Calculated properties

| formula | space group | method | result |
|---|---|---|---|
| As₄Ba₂Fe₂O₁₁ | I4/mcm, tetragonal | r2SCAN+U | principal EFG component Vzz at the As site -26.8 ×10²¹ V/m²; EFG asymmetry parameter η at the As site 0.42; modulus of the arsenic nuclear quadrupole coupling e²Qq/h 202 MHz; position of the highest-frequency peak in the arsenic NQR spectrum 104 MHz |
| La5GaSe8 | I-4 | r2SCAN+rVV10 | principal EFG component Vzz at the Ga site 2.48 ×10²¹ V/m²; EFG asymmetry parameter η at the Ga site 0.00; modulus of the gallium nuclear quadrupole coupling e²Qq/h 10.3 MHz; position of the highest-frequency peak in the gallium NQR spectrum 5.14 MHz |
| As₂Ni₇V | I4/mmm, tetragonal | r2SCAN | principal EFG component Vzz at the V site 1.36 ×10²¹ V/m²; EFG asymmetry parameter η at the V site 0.00; modulus of the vanadium nuclear quadrupole coupling e²Qq/h 1.71 MHz; position of the highest-frequency peak in the vanadium NQR spectrum 0.367 MHz; principal EFG component Vzz at the As site 0.12 ×10²¹ V/m²; EFG asymmetry parameter η at the As site 0.00 |
| InNb₁₄Ti | P4/mmm, tetragonal | r2SCAN | principal EFG component Vzz at the Ti site -0.84 ×10²¹ V/m²; EFG asymmetry parameter η at the Ti site 0.00; modulus of the titanium nuclear quadrupole coupling e²Qq/h 5.01 MHz; position of the highest-frequency peak in the titanium NQR spectrum 1.07 MHz; principal EFG component Vzz at the In site -0.97 ×10²¹ V/m²; EFG asymmetry parameter η at the In site 0.00 |
| Cl₆CsCuZn₂ | C2/c, monoclinic | r2SCAN+rVV10 | principal EFG component Vzz at the Cs site 3.35 ×10²¹ V/m²; EFG asymmetry parameter η at the Cs site 0.68; modulus of the cesium nuclear quadrupole coupling e²Qq/h 0.278 MHz; position of the highest-frequency peak in the cesium NQR spectrum 0.057 MHz; principal EFG component Vzz at the Cu site -7.43 ×10²¹ V/m²; EFG asymmetry parameter η at the Cu site 0.43 |
| C₂₀H₁₄Br₂ | P2₁/c, monoclinic | r2SCAN+rVV10 | principal EFG component Vzz at the Br site 73.2 ×10²¹ V/m²; EFG asymmetry parameter η at the Br site 0.09; modulus of the bromine nuclear quadrupole coupling e²Qq/h 546 MHz; position of the highest-frequency peak in the bromine NQR spectrum 274 MHz |
| AsFe₂LaN | Cmcm, orthorhombic | r2SCAN | principal EFG component Vzz at the As site -5.06 ×10²¹ V/m²; EFG asymmetry parameter η at the As site 0.65; modulus of the arsenic nuclear quadrupole coupling e²Qq/h 38.1 MHz; position of the highest-frequency peak in the arsenic NQR spectrum 20.3 MHz; principal EFG component Vzz at the N site -0.58 ×10²¹ V/m²; EFG asymmetry parameter η at the N site 0.52 |
| La2HgI6 | P-31m | r2SCAN+rVV10 | principal EFG component Vzz at the La site -1.70 ×10²¹ V/m²; EFG asymmetry parameter η at the La site 0.00; modulus of the lanthanum nuclear quadrupole coupling e²Qq/h 8.48 MHz; position of the highest-frequency peak in the lanthanum NQR spectrum 1.82 MHz; principal EFG component Vzz at the I site -9.71 ×10²¹ V/m²; EFG asymmetry parameter η at the I site 0.16 |
| hexagonal FeGeNi | - | r2SCAN | principal EFG component Vzz at the Fe site -5.56 ×10²¹ V/m²; EFG asymmetry parameter η at the Fe site 0.48; principal EFG component Vzz at the Ni site 0.62 ×10²¹ V/m²; EFG asymmetry parameter η at the Ni site 0.91; modulus of the nickel nuclear quadrupole coupling e²Qq/h 2.42 MHz; position of the highest-frequency peak in the nickel NQR spectrum 1.37 MHz |
| AuEuIn₄ | Cmcm, orthorhombic | r2SCAN | principal EFG component Vzz at the Eu site 7.43 ×10²¹ V/m²; EFG asymmetry parameter η at the Eu site 0.03; modulus of the europium nuclear quadrupole coupling e²Qq/h 162 MHz; position of the highest-frequency peak in the europium NQR spectrum 48.7 MHz |
| Ba₃Ge₄Rh₄ | I4̄3m, cubic | r2SCAN | principal EFG component Vzz at the Ba site -27.7 ×10²¹ V/m²; EFG asymmetry parameter η at the Ba site 0.00; modulus of the barium nuclear quadrupole coupling e²Qq/h 158 MHz; position of the highest-frequency peak in the barium NQR spectrum 78.9 MHz; principal EFG component Vzz at the Rh site -1.43 ×10²¹ V/m²; EFG asymmetry parameter η at the Rh site 0.00 |
| Hf2ZrTaFe8 | P3m1 | r2SCAN | principal EFG component Vzz at the Zr site 0.80 ×10²¹ V/m²; EFG asymmetry parameter η at the Zr site 0.00; modulus of the zirconium nuclear quadrupole coupling e²Qq/h 3.40 MHz; position of the highest-frequency peak in the zirconium NQR spectrum 1.02 MHz; principal EFG component Vzz at the Ta site -1.75 ×10²¹ V/m²; EFG asymmetry parameter η at the Ta site 0.00 |